PtPd3P in C2/m, Ag substituting for Pt, 1 in 6; DFT (PBEsol); energy of substitution 0.54 eV
KZrSe2F in P2_1/m, monoclinic, sulfur at the selenium position (S_Se) (5-fold site), 1 in 16; DFT (r2SCAN); lattice constant a 7.648 Å; b 3.874 Å; lattice parameter c 8.999 Å; average bond length at the dopant site (2 nearest neighbors) 2.510 Å; relative change in volume per atom -0.602 %
Mg2ZrO4 in C2/m, monoclinic, neutral magnesium-site vacancy (V_Mg), 42-atom cell, from the pure elements; MACE-MPA-0 (machine-learned potential); formation energy E_f 6.36 eV
AlB6N7 in C2, monoclinic, gallium at the boron position (Ga_B) (site 3 of 3), 1 in 24; DD-RSH-CAM+SOC; theoretical maximum bandgap in the neighbourhood of the Fermi energy 6.095 eV; theoretical electronic gap between occupied and empty levels 6.095 eV
InGa3N2As2(0 1 0) surface in Cm, monoclinic, 5.4 Å film; HSE03; theoretical electronic band gap 0.85 eV
Li2CaAg2P2 in R-3m, rhombohedral; PET-OMat-S (machine-learned potential); E_form -0.63 eV per atom
Pd4In3Al in R3, rhombohedral, neutral palladium-on-aluminum antisite defect (Pd_Al), 32-atom cell, from the pure elements; vdW-DF-cx (remark: doubtful: it includes the strain energy of another functional's geometry); formation energy E_f 1.63 eV
wurtzite boron nitride, chromium at the boron position (Cr_B), 1 in 24; DFT (r2SCAN); cell spin magnetic moment 3 μB; maximum site-projected spin moment 2.729 μB
In2GaAs3 in C2221, (110) surface, 17.0 Å film; HSEsol; IP 5.05 eV
GdAl, (110)-oriented film, about 8 Å thick; DFT (PBEsol); total magnetic moment per atom 3.73 μ_B/atom
Mn3B4(1 0 0) surface in Immm, orthorhombic, 4.4 Å film; HSE03; theoretical electronic band gap 0.00 eV [observed: bulk Mn3B4 (Immm): band gap = 0 eV (metallic, no gap)]
MgMoN2 in P6_3/mmc, hexagonal, palladium at the magnesium position (Pd_Mg), 1 in 8; hybrid DFT (HSE06) (remark: doubtful: the run may have ended in a false, metastable or unconverged electronic or spin state); theoretical electronic gap between occupied and empty levels 0.065 eV
BaHAt(1 0 0) surface in P4/nmm, tetragonal, 9.4 Å film; DFT (PBEsol); theoretical electronic band gap 2.76 eV
TaSn2Se6 in C2/m; rVV10; density of states within about 0.2 eV of the Fermi energy 0.269 states/eV per atom; G_VRH 15.44 GPa; isotropic Young's modulus in the Voigt–Reuss–Hill (VRH) scheme 40.03 GPa; Hill-averaged Poisson ratio 0.297
ZrVSb in I4/mmm, tetragonal; PET-OMAD-S (machine-learned potential); G_VRH 42.16 GPa; isotropic Young's modulus in the Voigt–Reuss–Hill (VRH) scheme 114.3 GPa; C11 153.2 GPa; C12 125.7 GPa; C13 109.0 GPa; C33 199.5 GPa
LiZrMn2Se6 in P-3m1, neutral Li-on-Mn antisite, 30-atom cell; MVS; density of states within about 0.4 eV of the Fermi energy 0.310 states/eV per atom; spin polarisation of the electronic states near the Fermi level 76.25 %; cell spin magnetic moment 15.02 μB; maximum site-projected spin moment 3.919 μB